[ωB97M-V//PBE0-D3(BJ)] the gas-phase reaction SiH3Cl → SiH3 + Cl (remark: not checked against measurements): ΔrH(298 K) = 460.5 kJ mol⁻¹
[PW6B95-D3(BJ)//ωB97X-D3(BJ)] gas-phase insertion reaction of SiH₂ with Al(CH₃)₂Cl giving Al(SiH₂CH₃)(CH₃)Cl: ΔrH(298 K) = -225.1 kJ mol⁻¹